According to r2SCAN-D4/SMD//B3LYP-D4, HF-mediated Si–N bond cleavage in the SiF3-NHSiH3 cluster model of SiN_x in water (2 additional explicit water molecules, 1 M etchant, associative mechanism) (remark: this method missed its lab check; no saddle was found, so a constrained structure stands in for it) has a free energy of the Si–N bond-breaking transition state TS4 relative to the isolated reactants at 25 °C of -12.5 kJ/mol.
According to r2SCAN-D4/SMD//B3LYP-D4, the aqueous oxidation of the Zn-Te bond of Zn(OH)(H2O)2-TeH (a cluster model of ZnTe) by Br2 (3 further explicit waters, etchant at 1 mol/L, multistep oxidation) (remark: this method missed its lab check; the vibrations don't confirm a saddle; includes the metal's uptake of water; the metal may hold too few waters) has a Gibbs energy of the fourth transition state relative to the separated reactants (Zn-Br forms and Zn-Te breaks, 25 °C) of -167.7 kJ/mol.